Simulation summary

Task: estimate the PBE+D3(BJ) result for trigonal Te (under uniaxial strain of -3% in the [1-100] direction).
Answer: energy relative to the unstrained structure 3.028 meV/atom and uniaxial tensile stress (negative in compression) -1.012 GPa

Q: What does PW91 give for Al2 As1 Ga1 Sb2 in Pm, monoclinic (+1.5% [010]/[100] shear strain)?
A: The hole effective mass (harmonic mean over directions) is 0.267 m_0, the energy relative to the unstrained structure is 0.785 meV/atom and the shear component of the stress tensor is 0.597 GPa.